Computed values

triclinic C11H9BrCl2O2 (space group No. 2) / r²SCAN+rVV10 / electron effective mass: 6.70 electron masses
orthorhombic Rb3AuSn4 (space group No. 59) / DFT (r2SCAN) / electron effective mass: 0.47 electron masses
rhombohedral Tl3PaPu3S8 (space group No. 166) / r²SCAN+rVV10 / electron effective mass: 37.00 electron masses
SrCuHg2F8 (space group P-1) / DFT (r2SCAN) / electron effective mass: 0.69 electron masses
Bi12SnO20 (space group I23) / DFT (r2SCAN) / electron effective mass: 0.72 electron masses
monoclinic Cs3KSb2O5 (space group No. 8) / r²SCAN+rVV10 / electron effective mass: 1.00 electron masses
monoclinic Cs3Ca2NpS6 (space group No. 12) / r²SCAN+rVV10 / electron effective mass: 3.90 electron masses
monoclinic Na3Mn2CrS6 (space group No. 12) / DFT (r2SCAN) / electron effective mass: 1.20 electron masses
cubic NaPrTe2 (space group No. 227) / r²SCAN+rVV10 / electron effective mass: 0.42 electron masses
monoclinic C9H15NO (space group No. 4) / r²SCAN+rVV10 / electron effective mass: 3.20 electron masses
triclinic C5H13KN2O9P2 (space group No. 2) / r²SCAN+rVV10 / electron effective mass: 3.00 electron masses
monoclinic BaYAgO3 (space group No. 11) / DFT (r2SCAN) / electron effective mass: 0.81 electron masses
triclinic CsCeSn2Br8 (space group No. 2) / r²SCAN+U / electron effective mass: 25.00 electron masses
rhombohedral K2Pu(BO3)2 (space group No. 166) / DFT (r2SCAN) / electron effective mass: 4.90 electron masses
CsNaAl2Cl8 (space group R-3) / r²SCAN+rVV10 / electron effective mass: 0.44 electron masses
tetragonal Na2BeGeTe4 (space group No. 82) / r²SCAN+rVV10 / electron effective mass: 0.95 electron masses
orthorhombic Li2(OH)I (space group No. 62) / DFT (r2SCAN) / electron effective mass: 0.43 electron masses
monoclinic Na2Mn(AsO4)(CO3) (space group No. 11) / r²SCAN+U / electron effective mass: 1.80 electron masses
cubic TiTcCoGe (space group No. 216) / DFT (r2SCAN) / electron effective mass: 0.88 electron masses
WO3 (space group P4/nmm) / DFT (r2SCAN) / electron effective mass: 0.29 electron masses; vs lab value: WO3 (P21/c): electron mass 0.9 m_e (298 K, approximate value)
orthorhombic ThBrCl3 (space group No. 63) / r²SCAN+rVV10 / electron effective mass: 3.10 electron masses
stillwellite-type LaGeBO5 (space group No. 144) / DFT (r2SCAN) / electron effective mass: 0.68 electron masses
CaAlSiH (space group P3m1) / DFT (r2SCAN) / electron effective mass: 0.35 electron masses
orthorhombic SrAg2F4 (space group No. 65) / DFT (r2SCAN) / electron effective mass: 0.46 electron masses
monoclinic Sr2PaCl8 (space group No. 12) / r²SCAN+rVV10 / electron effective mass: 9.50 electron masses
tetragonal CaMnGe (space group No. 129) / DFT (r2SCAN) / electron effective mass: 0.60 electron masses
trigonal CsLiPdF6 (space group No. 149) / DFT (r2SCAN) / electron effective mass: 14.00 electron masses
NaNpH2Cl8 (space group P-1) / r²SCAN+rVV10 / electron effective mass: 20.00 electron masses
trigonal BiCo(PO4)2 (space group No. 164) / r²SCAN+U / electron effective mass: 5.60 electron masses
monoclinic Na2PbPaCl8 (space group No. 10) / r²SCAN+rVV10 / electron effective mass: 43.00 electron masses
rhombohedral RbCeTeSe (space group No. 160) / r²SCAN+rVV10 / electron effective mass: 19.00 electron masses
tetragonal Cs2VBr2Cl4 (space group No. 139) / r²SCAN+U+rVV10 / electron effective mass: 3.60 electron masses